First-principles data

| formula | case | method | remark | result |
|---|---|---|---|---|
| HfO$_2$ (polar orthorhombic, No. 29) doped with Sc and V on 9.38% and 9.38% of the cation sites respectively | stress-free, one Hf$_{26}$Sc$_3$V$_3$O$_{64}$ SQS, monodomain, 1 = long axis, 3 = polarization direction with fluorite as the nonpolar reference | LDA | not checked against measurements; uncertain, as one strain is very soft; functionals disagree widely | 33 component of the piezoelectric strain tensor d -2.3 pm/V |
| wurtzite GaN doped with Ca on 18.8% of cation sites and charge-compensated by vacancies on 6.25% of the N sites | single-domain, fully relaxed Ga$_{39}$Ca$_9$N$_{45}$ supercell, one special quasi-random structure | HSE06 | the same calculation in r2SCAN+rVV10 missed its lab check | 33 component of the piezoelectric strain tensor d 6.4 pm/V; 31 component of the piezoelectric strain tensor d -2.8 pm/V; 15 component of the piezoelectric strain tensor d -5.0 pm/V; clamped-film piezoelectric coefficient d33,f along c 4.51 pm/V |